DFT results

* Ra(H2PO2)2 (Ccce): r²SCAN+rVV10 volume 13.6 Å³ per atom
* C4La3Rh (C2/m): r²SCAN electrons per atom (filled shells, La 5d) 2.0, band centre from the Fermi level (filled shells, La 5d) -2.78 eV, electrons per atom (filled shells, La 4f) 0.2, band centre from the Fermi level (filled shells, La 4f) -2.50 eV, electrons per atom (filled shells, Rh 4d) 8.1, band centre from the Fermi level (filled shells, Rh 4d) -3.29 eV
* NaYTe4O10 (P42/nbc): r²SCAN energy above hull 0.0 meV/atom, cohesive energy 4.36 eV/atom, density 4.79 g/cm³, formation energy with spin-orbit coupling -1.676 eV/atom
* Br3InTl2 (R-3c): r²SCAN+rVV10 shifted to the HSE06 gap calculated onset above band gap 0.20 eV, onset of direct absorption at 10 per μm 3.31 eV, direct absorption at 589 nm 1.2 per μm, efficiency of an ideal solar cell 0.5 μm thick by direct absorption 19.4 %
* Cs3F3O3Te (R3): r²SCAN + spin-orbit coupling valence spin splitting 0.00 meV, conduction spin splitting 0.00 meV
* CaCuGaLaO5 (Cm): r²SCAN+U electrons per atom (filled shells, Ga 4s) 0.5, band centre from the valence band top (filled shells, Ga 4s) -6.37 eV, electrons per atom (filled shells, Ga 4p) 0.8, band centre from the valence band top (filled shells, Ga 4p) -4.09 eV, electrons per atom (filled shells, O 2p) 5.0, band centre from the valence band top (filled shells, O 2p) -2.95 eV
* Co3Ga16Zr4 (P4/mmm): r²SCAN absorption of a small sphere in water (400 to 700 nm) 11 μm²/μm³, absorption of a small sphere in water (700 to 1350 nm) 4.1 μm²/μm³
* As3Ge3Sc10 (P-62m): r²SCAN permittivity at 633 nm (ε1) 5.0, permittivity at 633 nm (ε2) 15
* Cl6F2Po (P-1): r²SCAN shifted to the HSE06 gap + spin-orbit coupling refractive index at long wavelengths 2.14, electronic permittivity 4.57, refractive index at 589 nm 2.36, birefringence at long wavelengths 0.648, birefringence at 589 nm 0.889, onset of direct absorption at 1 per μm 1.66 eV
* AcF7Rh (P21): HSE sizes of the largest moments within atomic spheres (Rh) 0.61 μB
* F5MnV (Immm): r²SCAN+U electrons per atom (filled shells, Mn 3d) 5.1, band centre from the valence band top (filled shells, Mn 3d) -2.92 eV, electrons per atom (filled shells, V 3d) 2.9, band centre from the valence band top (filled shells, V 3d) -2.45 eV, electrons per atom (filled shells, F 2p) 5.7, band centre from the valence band top (filled shells, F 2p) -5.10 eV
* Cr8Nb3Ti (P3m1): r²SCAN states at the Fermi level per eV per atom of its element (Ti 3d) 0.40, states at the Fermi level per eV per atom of its element (Nb 4d) 0.42, states at the Fermi level per eV per atom of its element (Cr 3d) 0.66
* CrLuO6Sr2 (C2/m): r²SCAN+U electron mass (normal to the bc plane) 0.96 m_e, electron mass (along c) 2.1 m_e, electron mass (along b) 2.2 m_e
* CeK3Pu2S6 (C2/m): r²SCAN+rVV10 volume 27.2 Å³ per atom
* LaSr2Y (P4mm): r²SCAN bulk modulus 19 GPa
* CuGa5Mg4 (I4): r²SCAN interband ε2 (3 eV) 16, interband ε2 (5 eV) 3.7
* HfZrPt4Zn2 (P4/mmm): r²SCAN plasma frequency 1.81 eV, rms Fermi velocity 4.44 ×10⁵ m/s, resistivity times mean free path 78.8 ×10⁻¹⁶ Ω m², lowest plasma frequency 1.80 eV, highest plasma frequency 1.82 eV, resistivity times mean free path along best axis 74.4 ×10⁻¹⁶ Ω m²
* IrNi2Ru (I-4m2): r²SCAN volume 12.2 Å³ per atom
* AuCa2P (Amm2): r²SCAN interband ε2 (0.5 eV) 12, interband ε2 (0.75 eV) 10, interband ε2 (1 eV) 7.7, interband ε2 (1.25 eV) 4.7, interband ε2 (1.5 eV) 3.9, interband ε2 (2 eV) 8.4
* BaCrO6Te (C2): r²SCAN hole mass (along b) 5.3 m_e, hole mass (at 3° from [10−1]) 7.9 m_e, hole mass (at 9° from [101]) 14 m_e
* TiNb2O7 (titanium niobium oxide) (P1): r²SCAN shear modulus 66.8 GPa, Young's modulus 177 GPa, Poisson ratio 0.32, density 4.30 g/cm³, hydrostatic bulk modulus 167 GPa, universal anisotropy index 0.66 [measured: TiNb2O7 (monoclinic, C2/m): density = 4.34 g/cm³]
* As4Ni3Sr2Zn (P-4m2): r²SCAN volume 17.8 Å³ per atom
* Mg2Pt9Ga (P4/mmm): r²SCAN electrons per atom (filled shells, Pt 5d) 9.0, band centre from the Fermi level (filled shells, Pt 5d) -3.37 eV, electrons per atom (filled shells, Ga 4s) 1.3, band centre from the Fermi level (filled shells, Ga 4s) -6.70 eV, electrons per atom (filled shells, Ga 4p) 2.2, band centre from the Fermi level (filled shells, Ga 4p) -4.97 eV
* BaCaGe2 (Pnma): r²SCAN field gradient Vzz (Ba) -5.61 ×10²¹ V/m², field gradient's asymmetry (Ba) 0.34, quadrupole coupling size (Ba) 32.0 MHz, highest NQR line (Ba) 16.3 MHz, field gradient Vzz (Ca) -1.68 ×10²¹ V/m², field gradient's asymmetry (Ca) 0.65
* NaCa2Al2(PO4)2(OH)F4·2H2O (P21/m): r²SCAN elastic constant (C44) 51.7 GPa, elastic constant (C55) 44.6 GPa, elastic constant (C66) 41.8 GPa, elastic constant (C15) -0.8 GPa, elastic constant (C25) 3.6 GPa, elastic constant (C35) -3.9 GPa
* AuZn (P2/m): r²SCAN mean Bader basin volume (Au) 19.9 Å³, mean Bader basin volume (Zn) 11.3 Å³
* scheelite-type strontium molybdate (I41/a): r²SCAN hole mass (in the ab plane) 2.6 m_e, hole mass (along c) 12 m_e
* Cu3LaY (Cmcm): r²SCAN states at the Fermi level 0.70 per eV per atom
* IrMnVZn (F-43m): r²SCAN electrons per atom (filled shells, V 3d) 3.9, band centre from the Fermi level (filled shells, V 3d) -2.46 eV, electrons per atom (filled shells, Mn 3d) 5.7, band centre from the Fermi level (filled shells, Mn 3d) -2.98 eV, electrons per atom (filled shells, Ir 5d) 8.2, band centre from the Fermi level (filled shells, Ir 5d) -3.49 eV
* IrLa2Ni3Si4 (P4mm): r²SCAN permittivity at 633 nm (ε1) -1.5, permittivity at 633 nm (ε2) 13
* FeIrMnTa (F-43m): r²SCAN electrons per atom (filled shells, Ta 5d) 4.0, band centre from the Fermi level (filled shells, Ta 5d) -3.22 eV, electrons per atom (filled shells, Mn 3d) 5.6, band centre from the Fermi level (filled shells, Mn 3d) -2.59 eV, electrons per atom (filled shells, Fe 3d) 7.0, band centre from the Fermi level (filled shells, Fe 3d) -1.59 eV
* AsBiIr2Zr2 (Pm): r²SCAN shifted to the HSE06 gap calculated onset above band gap 0.07 eV, onset of direct absorption at 10 per μm 2.08 eV, direct absorption at 589 nm 10 per μm, efficiency of an ideal solar cell 0.5 μm thick by direct absorption 25.6 %